Ac₃Al₃Si₃O₁₂N₂ in No. 5 / r2SCAN / optical dielectric constant calculated with r2SCAN: 3.49
ZnBeTe₂ in No. 122 / r2SCAN / optical dielectric constant calculated with r2SCAN: 7.42
Ba₂ZnP₂ in No. 72 / r2SCAN / optical dielectric constant calculated with r2SCAN: 8.45
Ta9O21(AsO4) in I-4 / r2SCAN / optical dielectric constant calculated with r2SCAN: 4.53
TlBiCl₆ in No. 12 / r2SCAN / optical dielectric constant calculated with r2SCAN: 4.30
rhombohedral KIO₃ / r2SCAN / optical dielectric constant calculated with r2SCAN: 3.39
monoclinic Li₂TiO₃ / r2SCAN / optical dielectric constant calculated with r2SCAN: 4.37
antiperovskite Li₃OBr in No. 221 / r2SCAN / optical dielectric constant calculated with r2SCAN: 3.35
Ba₂CuO₂Br in No. 166 / r2SCAN / optical dielectric constant calculated with r2SCAN: 3.61
RbY(SeO₃)Cl₂ in No. 2 / r2SCAN / optical dielectric constant calculated with r2SCAN: 2.65
Li₂RaBaH₆ in No. 123 / r2SCAN / optical dielectric constant calculated with r2SCAN: 4.45
Ca3Be4Zn2As6 in P-3m1 / r2SCAN / optical dielectric constant calculated with r2SCAN: 9.46